First-principles data

Task: estimate the DFT (PBE) result for In substituting for Zr in cubic MnZrF6 [Fm-3m] (1 in 4).
Answer: calculated widest gap near the Fermi level 1.940 eV and calculated gap between filled and empty levels 0.000 eV

Q: What does PBE+D3(BJ) give for Sb_{W} (site 1 of 4) in ordered WS1.5Se0.5 [Pmm2] (x_Sb = 12.5%)?
A: The lattice constant a is 3.270 Å, the lattice constant b is 12.17 Å, the lattice constant c is 5.661 Å, the mean distance from the doped site to its 6 nearest neighbours is 2.546 Å and the change in volume per atom is 4.080 %.

Q: What does PW91 give for a (11-20)-oriented surface of AlAg [R-3m] (slab thickness = 10.2 Å) (remark: doubtful: it includes the strain energy of another functional's geometry)?
A: The surface energy is 0.76 J/m2.

Q: What does revPBE give for a (001)-oriented surface of SnAuCu [I4/mmm] (slab thickness = 12.8 Å)?
A: The work function is 4.38 eV.